wurtzite gallium nitride, phosphorus atom occupying a nitrogen lattice site complexed with an iron atom occupying a gallium lattice site, charge +1, spin 2, about C3v symmetry, nucleus: Ga with 3 N at 1.92 to 1.93 Å and 1 P at 2.26 Å, 3.71 Å from the atom with the most spin, mean of 3 alike by HSE06 (remark: may be spin-contaminated) → ⁶⁹Ga nuclear quadrupole coupling eQV_zz/h 19.6 MHz, asymmetry parameter η 0.47, net unpaired spin inside the atomic Voronoi polyhedron 0.009 electrons, N_s↑ − N_s↓ in the atom's PAW sphere 0.002 electrons, l = 1 component of the spin population in the atom's PAW sphere 0.008 electrons